Calculated properties

[EAM (force field)] orthorhombic TiMo₁₁ [Cmmm], (010) slab, 6.6 Å thick film: specific surface energy = 2.19 J/m^2
[MACE-MPA-0 (machine-learned potential)] Ba2LaAg6 [P6/mmm], (10-10) surface, 7.2 Å film: specific surface energy = 0.57 J/m^2
[DFT-PBEsol] rhombohedral LaCrAs₂ [R3̄m], (112̄0) slab, 4.0 Å thick film: specific surface energy = 1.06 J/m^2
[SG4] rhombohedral Ag₃Al [R3̄m], (112̄0) slab, 4.3 Å thick film (remark: doubtful: it includes the strain energy of another functional's geometry): specific surface energy = 1.26 J/m^2
[MACE-MPA-0 (machine-learned potential)] trigonal AgInTe₂ [P3m1], (112̄0) slab, 9.1 Å thick film: specific surface energy = 0.15 J/m^2
[r²SCAN+D3(BJ)] Sc2InAlN4 [P4mm], (110) surface, 8.9 Å film: specific surface energy = 1.28 J/m^2
[DFT-r2SCAN] monoclinic CaAs₂ [P2₁/m], (010) slab, 9.4 Å thick film: specific surface energy = 0.72 J/m^2
[DFT-HSE06] hexagonal IrPd₅ [P6̄m2], (112̄0) slab, 8.2 Å thick film (remark: doubtful: it includes the strain energy of another functional's geometry): specific surface energy = 1.62 J/m^2
[DFT-PBEsol] tetragonal MnFeCoNi [I4̄m2], (100) slab, 5.2 Å thick film: specific surface energy = 2.94 J/m^2
[DFT-HSE06] Sr5Mg [P-62m], (10-10) surface, 18.2 Å film (remark: doubtful: it includes the strain energy of another functional's geometry): specific surface energy = 0.36 J/m^2
[DFT-HSE06] monoclinic La₃Au₂Si₄ [C2/m], (001) slab, 8.3 Å thick film (remark: doubtful: it includes the strain energy of another functional's geometry): specific surface energy = 1.17 J/m^2
[vdW-DF3-opt2] Pb3Se2Te [P-3m1], (11-20) surface, 8.8 Å film (remark: doubtful: it includes the strain energy of another functional's geometry): specific surface energy = 0.44 J/m^2
[PBEsol+SOC] half-Heusler HoNiBi, (110) slab, 4.5 Å thick film: specific surface energy = 1.05 J/m^2
[DFT (LDA)] tetragonal ScNi₂B₂C [I4/mmm], (100) slab, 8.4 Å thick film (remark: doubtful: it includes the strain energy of another functional's geometry): specific surface energy = 2.81 J/m^2
[DFT-r2SCAN] hexagonal Mg₄Ir₂GeSi [P6̄m2], (112̄0) slab, 6.3 Å thick film: specific surface energy = 1.36 J/m^2
[PET-MAD-S 1.6 (machine-learned potential)] cubic MgScRhPt [F4̄3m], (110) slab, 6.7 Å thick film: specific surface energy = 1.59 J/m^2
[DFT-r2SCAN] MnPt2Al [P4/mmm], (110) surface, 4.0 Å film (remark: not the ground state): specific surface energy = 1.77 J/m^2
[PET-MAD-S 1.6 (machine-learned potential)] WPt5 [Cmmm], (010) surface, 11.7 Å film: specific surface energy = 1.66 J/m^2
[DFT-HSE06] orthorhombic ScZr₂P [Cmcm], (001) slab, 12.5 Å thick film (remark: doubtful: it includes the strain energy of another functional's geometry): specific surface energy = 2.16 J/m^2
[DFT-HSE06] monoclinic Ti₄TaRu [C2/m], (010) slab, 4.5 Å thick film (remark: doubtful: it includes the strain energy of another functional's geometry): specific surface energy = 2.25 J/m^2
[optPBE-vdW] BaPt3 [R-3m], (11-20) surface, 4.5 Å film (remark: doubtful: it includes the strain energy of another functional's geometry): specific surface energy = 1.30 J/m^2
[DFT-r2SCAN] tetragonal KLaNb₂O₆ [I4̄2m], (100) slab, 5.6 Å thick film: specific surface energy = 1.27 J/m^2
[DFT-PBEsol] cubic CaRhP [P2₁3], (001) slab, 9.2 Å thick film: specific surface energy = 1.43 J/m^2
[DFT-r2SCAN] hexagonal La₃Pd₂NiSn₃ [P6̄2m], (101̄0) slab, 13.1 Å thick film: specific surface energy = 1.10 J/m^2